Simulation summary

[HSE06] Y0.75Pr0.25VO3 (Pnma, No. 62), random solid solution (remark: 4f levels left out): calculated Eg = 2.38 eV
[HSE06] Mo(S0.25Te0.75)2 (P63/mmc, No. 194), random solid solution: calculated Eg = 1.25 eV
[HSE06] La2MgRh0.75Ti0.25O6 (P21/c, No. 14), random solid solution: calculated Eg = 1.60 eV
[HSE06] Zn0.5Ni0.5Cr2O4 (Fd-3m, No. 227), random solid solution: calculated Eg = 3.81 eV